First-principles data

We ran DFT-r2SCAN on LiRu₃O₈ (No. 14) and found that its zz component of the Li electric-field-gradient tensor in its principal axis system is 0.071 ×10²¹ V/m², its EFG asymmetry parameter η at the Li site is 0.46, its magnitude of C_Q(Li) is 0.068 MHz and its maximum lithium nuclear quadrupole resonance (NQR) frequency is 0.035 MHz. We ran DFT-r2SCAN on MnPd₄Te (No. 12) and found that its net spin moment is 0.00 μ_B/atom. We ran r²SCAN+rVV10 shifted to the HSE06 gap on tetradymite-type Sb2Te2Se (R-3m) and found that its index of refraction at 589 nm for light polarized perpendicular to the c-axis is 5.38 and its c-axis refractive index at 589 nm is 7.05. When Na2CeGeSe4 (P2/m) is calculated with r²SCAN+rVV10, the E_hull is 81 meV/atom, the cohesive energy of the solid is 3.96 eV atom⁻¹ and the mass density is 4.77 g/cm^3. When Ba₂Sr₂CaTi₅O₁₅ (No. 6) is calculated with DFT-r2SCAN, the electron effective mass is 0.75 m₀. We ran DFT-r2SCAN on HfTiNb (No. 12) and found that its mean Bader effective charge Q_B of Hf is 0.56 e, its mean Bader effective charge Q_B of Ti is 0.64 e and its mean Bader effective charge Q_B of Nb is -1.19 e. We ran r²SCAN+rVV10 on C₁₆H₁₅N₃O (No. 2) and found that its mean Bader effective charge Q_B of C is 0.16 e, its mean Bader effective charge Q_B of H is 0.18 e, its mean Bader effective charge Q_B of O is -1.26 e and its mean Bader effective charge Q_B of N is -1.34 e. When BaMgBiH (No. 156) is calculated with r²SCAN+rVV10, the effective mass of electrons in the (001) plane is 0.19 m₀ and the m_e*[001] is 1.0 m₀. We ran DFT-r2SCAN on Y₅ScCu₆ (No. 71) and found that its interband imaginary permittivity ε″ at 0.5 eV is 60, its interband imaginary permittivity ε″ at 0.75 eV is 51, its interband imaginary permittivity ε″ at 1 eV is 30, its interband imaginary permittivity ε″ at 1.25 eV is 13, its interband imaginary permittivity ε″ at 1.5 eV is 7.3 and its interband imaginary permittivity ε″ at 2 eV is 6.3. We ran r²SCAN+rVV10 on C₁₂H₁₂Cl₃NO₂ (No. 2) and found that its electron effective mass along a direction 23° from [111̄] is 15 m₀, its CB effective mass m_e* at 20° from the a* direction is 19 m₀ and its electron effective mass m_e* at 19° from c is 36 m₀. We ran DFT-r2SCAN on CaGdAl₃O₇ (No. 4) and found that its magnetisation μ_0M is 0.54 T. We ran DFT-r2SCAN on Zr2Ta3Fe (R-3m) and found that its ⟨V_Bader⟩(Zr) is 15.8 Å^3, its ⟨V_Bader⟩(Ta) is 20.8 Å^3 and its ⟨V_Bader⟩(Fe) is 18.4 Å^3. When CuPdOSe (No. 129) is calculated with DFT-r2SCAN, the unscreened plasma frequency is 3.39 eV, the square root of the mean-square Fermi velocity is 4.34 ×10⁵ m/s, the interconnect figure of merit ρλ is 18.8 ×10⁻¹⁶ Ω m², the minimum plasma energy ħω_p is 3.34 eV, the maximum plasma frequency is 3.41 eV and the ρ_0λ along the best axis is 18.2 ×10⁻¹⁶ Ω m². When TlIrP₂S₇ (No. 5) is calculated with DFT-r2SCAN, the electron density-of-states effective mass is 2.2 m₀, the CB effective density of states at 300 K is 8.2e+19 cm^-3, the gap to the next-higher conduction band is 0.10 eV, the effective mass of holes is 3.4 m₀, the m_dh* is 6.8 m₀ and the effective density of states in the valence band at 300 K is 4.4e+20 cm^-3. When ZrAuIn (No. 194) is calculated with DFT-r2SCAN, the volume is 20.1 Å^3/atom. When Hf₂WFe₅B₂ (No. 127) is calculated with DFT-r2SCAN, the unscreened plasma frequency is 1.14 eV, the square root of the mean-square Fermi velocity is 2.61 ×10⁵ m/s, the interconnect figure of merit ρλ is 104 ×10⁻¹⁶ Ω m², the minimum plasma energy ħω_p is 1.08 eV, the maximum plasma frequency is 1.17 eV and the ρ_0λ along the best axis is 101 ×10⁻¹⁶ Ω m². We ran DFT-r2SCAN on SrYNi₁₀ (No. 47) and found that its E_form is -0.14 eV atom⁻¹. We ran r²SCAN+U on Ba₄LaTi₅O₁₅ (No. 12) and found that its volume is 12.7 Å^3/atom. We ran DFT-r2SCAN on Ba2Ag2In (C2/m) and found that its Ba 5d PDOS at E_F (states/eV/Ba atom) is 0.64, its Ag 4d PDOS at E_F (states/eV/Ag atom) is 0.034, its In 5s PDOS at E_F (states/eV/In atom) is 0.040 and its In 5p PDOS at E_F (states/eV/In atom) is 0.62. When Na₃LuF₇ (No. 8) is calculated with DFT-r2SCAN, the net spin moment is 0.09 μ_B/atom. We ran DFT-r2SCAN on Cs₃Ca₂H₇ (No. 139) and found that its effective mass of electrons in the (001) plane is 0.48 m₀. When Ba₃AgAu (No. 2) is calculated with DFT-r2SCAN, the first-neighbor distance r(Ag–Ag) is 3.03 Å, the Ag–Au nearest-neighbor distance is 3.16 Å and the Ba–Au nearest-neighbor distance is 3.35 Å. When BaBi₂Sb (No. 12) is calculated with r²SCAN+rVV10, the Sb 5s orbital occupancy per atom is 1.8, the centroid of the occupied Sb 5s PDOS (E_F = 0) is -8.91 eV, the Sb 5p orbital occupancy per atom is 3.8 and the centroid of the occupied Sb 5p PDOS (E_F = 0) is -2.31 eV. We ran DFT-r2SCAN on SrScSn (No. 62) and found that its net spin moment is 0.33 μ_B/atom.